DFT results

We ran r2SCAN+rVV10 on rhombohedral TaMo2Se4S2 (space group R3m, rhombohedral) and found that its minimum Ta–S interatomic distance is 2.47 Å and its minimum Mo–Se interatomic distance is 2.53 Å.

When tetragonal Ta4Nb3Fe (space group P4/mmm, tetragonal) is calculated with DFT-r2SCAN, the product of resistivity and electron mean free path along the least favourable axis is 13.5 ×10⁻¹⁶ Ω m² and the transport spin polarization is -12 %.

We ran DFT-r2SCAN on tetragonal Fe2Pd3Cu (space group P4/mmm, tetragonal) and found that its V/N is 13.6 A^3/atom.

We ran DFT-r2SCAN on tetragonal Ce4PaS10 (space group I4/m, tetragonal) and found that its average net Bader charge per Ce atom is 1.98 e, its average net Bader charge per Pa atom is 2.38 e and its average net Bader charge per S atom is -1.03 e.

We ran r2SCAN+rVV10 shifted to the HSE06 gap on orthorhombic Sb3AsS6 (space group Pmc2_1, orthorhombic) and found that its n_a(589 nm) is 4.58, its refractive index along the b axis at 589 nm is 4.02 and its refractive index along the c axis at 589 nm is 3.34.

When monoclinic La3PTe2 (space group C2/m, monoclinic) is calculated with r2SCAN+rVV10, the ε″ (interband, 3 eV) is 4.8 and the ε″ (interband, 5 eV) is 9.1.

We ran DFT-r2SCAN on monoclinic FeTa2Se4 (space group C2/m, monoclinic) and found that its log-log slope of magnetic moment versus volume is 0.28 and its bulk modulus is 83.8 GPa.

When orthorhombic CaRuAl4 (space group Pmma, orthorhombic) is calculated with DFT-r2SCAN, the elastic stiffness C11 is 129 GPa, the elastic stiffness C12 is 70.3 GPa, the elastic stiffness C13 is 46.1 GPa, the elastic stiffness C22 is 140 GPa, the elastic stiffness C23 is 45.1 GPa and the elastic stiffness C33 is 126 GPa.